Within r²SCAN, C interstitial at the asymmetric Σ75 (3 $\bar{4}$ 0)/(2 $\bar{1}$1 10) grain boundary in fcc Ir (misorientation 52.2°) (stability rank 145 (of 160 sites, from the most stable down) by ML interatomic potential, 0.9 solute atoms per nm² of area) (remark: not checked against measurements; it moved off that site as it relaxed) is found to have a ΔE$_{seg}$ (reference: solute at its most stable site in bulk Ir, negative = favourable) of -1.27 eV.